Computed values

crystal  symmetry  system  theory  remark  result
RhAlIn (In content 26.7%)  Pm3̄m, No. 221  random solid solution  DFT-r2SCAN  -  volume 14.1 Å³ per atom
orthorhombic ordered InAs₀.₇₅P₀.₂₅  Pmm2, No. 25  (100) surface plane, In₂AsP-terminated, with In₂As₂ beneath, from the bulk band edges  DFT-HSE06  -  ionization potential 5.27 eV
murchisite (Cr5S6)  P-31c  neutral S vacancy, S-rich  DFT-r2SCAN  -  formation energy 2.67 eV
ZnAl2Se4  I-4  interstitial H  DD-RSH-CAM  -  transition level above valence band (+1/-1) 2.35 eV; transition level below conduction band (+1/-1) 1.55 eV
Li2CuW2O8  P-1  (2-10) surface, ending in O (out of CuO4) over Li (out of LiO2), 2 O (out of LiO2), W, CuO3 (out of CuO4) and W  DFT-r2SCAN  -  surface energy 0.79 J/m²
NiSi3P4  I-42m  (110) surface, ending in Si2P2 over NiSiP2, from the bulk band edges  DFT-r2SCAN  -  electron affinity 4.42 eV
α-Al₂O₃  R3̄c, No. 167  nearest-neighbor La_Al–Ti_Al pair  PBE0  -  transition level above valence band (+3/+2) 0.45 eV; transition level above valence band (+2/+1) 0.83 eV; transition level above valence band (+1/0) 4.63 eV; transition level above valence band (0/-1) 6.54 eV; transition level above valence band (-1/-2) 8.42 eV
wurtzite GaN  P63mc  W on Ga's site  DFT-HSE06  further charges may be stable  emission width at 300 K (electron capture at charge +3) 0.56 eV
rhombohedral Sc₄Zn₂InGa  R3̄m, No. 166  (0001) surface plane, terminated by half a plane of In, with Sc beneath  DFT-r2SCAN  -  outer atoms move out from slab middle (In) -0.06 Å
trigonal BiAlIrO₆  P3̄1c, No. 163  (101̄2) surface plane, terminated by 2 O, with 2 O and AlIr beneath  DFT-r2SCAN  -  surface energy 0.80 J/m²
triclinic Sc₁₁Nb₃O₂₄  P1, No. 1  Zr_Sc defect, site 1a at 0.51 0.51 0.5, in the growth that favours it most  r2SCAN with HSE06 band edges  further charges may be stable  formation energy with Fermi level at valence band top (charge +1) -3.85 eV
rhombohedral SrPt₂Al  R3̄m, No. 166  (011̄2) surface plane, Pt₂Al-terminated, with Sr beneath  DFT-r2SCAN  -  outer atoms move out from slab middle (Al) -0.02 Å; outer atoms move out from slab middle (Pt) -0.27 Å
SrYAuSe3  Pnma  Se vacancy, site 4c at 0.24 0.25 0.34  DD-RSH-CAM  further charges may be stable  transition level above valence band (+2/0) 0.17 eV; transition level below conduction band (+2/0) 2.09 eV; transition level above valence band (0/-2) 2.15 eV; transition level below conduction band (0/-2) 0.10 eV
tetragonal ordered CaTe₀.₂Se₀.₈  I4/m, No. 87  (001) surface plane, Ca₅TeSe₄-terminated, with Ca₅TeSe₄ beneath, from the bulk band edges  r2SCAN+rVV10  -  ionization potential 4.90 eV
monoclinic Al(OH)₂Br·2H₂O  C2/c, No. 15  (100) surface plane, terminated by half a plane of H, with half a plane of H and O beneath  r2SCAN+rVV10  -  computed gap at face 5.06 eV
triclinic Pd₁₃B₂  P1̄, No. 2  (131) surface plane, Pd₁₃B₂-terminated, with Pd₁₃B₂ beneath  DFT-r2SCAN  -  outer atoms move out from slab middle (B) 0.00 Å